Calculated properties

Formula, Space group, Functional, Remark, Formation energy referenced to the Fm3̄m phases of Cs₂KMoBr₆ and Cs₂KMoCl₆ [meV/atom]
Cs2KMoBr4Cl2, I4/mmm, revTPSS, doubtful: it includes the strain energy of another functional's geometry, 1.939